First-principles data

Task: estimate the PET-OMAD-S (machine-learned potential) result for Sr₃Ag₂Mg₂P₄ [#164] (ε_biax = -1% in the (101̄0) plane).
Answer: min. optical phonon freq. at Γ (imag. as negative) 57.52 cm⁻¹

Q: What does DFT-PBEsol give for HfTiN₂O [#107] (ε_biax = +0.8% in the (110) plane)?
A: The min. optical phonon freq. at Γ (imag. as negative) is 174.9 cm⁻¹.

Task: estimate the PET-OMat-S (machine-learned potential) result for ScIr₂AuB₂ [#65].
Answer: min. optical phonon freq. at Γ (imag. as negative) -47.07 cm⁻¹

Task: estimate the rVV10 result for HgAlSI [#156].
Answer: min. optical phonon freq. at Γ (imag. as negative) 20.61 cm⁻¹